rhombohedral RuMn3S6 in R-3, neutral Mn-site vacancy (site 2 of 2), 30-atom cell, from the pure elements | HSE06 (remark: not the ground state; doubtful: it includes the strain energy of another functional's geometry) | formation energy E_f: 2.0 eV
(010)-oriented monoclinic MgHgSe2 surface in Cm, 4.3 Å film | HSE06 | E_vac − E_VBM: 6.4 eV
Ga2Al2NP3 in Cm, (010) surface, 3.7 Å film | LDA (remark: doubtful: it includes the strain energy of another functional's geometry) | surface energy σ: 0.8 J m⁻²
Nb6CuP2 in P-62m | AM05 | calculated VBM–CBM gap: 0.0 eV
cubic TaCo7 in Fm-3m | r2SCAN | near-Fermi-level density of states (DOS, window half-width ≈ 0.4 eV): 0.753 states/eV per atom | electron spin polarization in an energy window around EF: -70.08 % | maximum site-projected spin moment: 2.087 μB
trigonal zinc monosulfide in P3m1 | HSE06 | calculated widest gap in the density of states around EF: 3.427 eV | calculated HOMO-LUMO gap: 3.427 eV; vs expt.: ZnS (phase not stated): band gap 3.54 eV (300 K, direct)
Ti3TaC in C2/m, F substituting for C, 1 in 6 | r2SCAN+SOC | near-Fermi-level density of states (DOS, window half-width ≈ 0.4 eV): 1.012 states/eV per atom
cubic CaAgCu4 in F-43m, neutral Ag on the Ca site, 24-atom cell | r2SCAN | average outward breathing displacement of the defect's nearest neighbours: -0.059 Å | largest host-atom relaxation distance: 0.066 Å
hexagonal Zr3Ti3GeSi2 in P-62m | LDA | near-Fermi-level density of states (DOS, window half-width ≈ 0.4 eV): 0.797 states/eV per atom
Zr8GaCo3 in P422 | r2SCAN | ΔEf: -0.2 eV/atom
chalcopyrite cadmium germanium diarsenide, Ag substituting for Cd, 1 in 10 | r2SCAN | lattice constant a: 5.978 Å | lattice parameter c: 11.25 Å | doped-site bond distance d_avg, averaged over the 4 nearest neighbours: 2.565 Å | relative change in mean atomic volume: -0.526 %
Fe4Co3Ni in Pmmm, neutral Co vacancy (14-fold site), 32-atom cell | PBEsol | near-Fermi-level density of states (DOS, window half-width ≈ 0.4 eV): 0.956 states/eV per atom | electron spin polarization in an energy window around EF: -66.98 % | total spin magnetic moment of the cell: 65.26 μB | maximum site-projected spin moment: 2.797 μB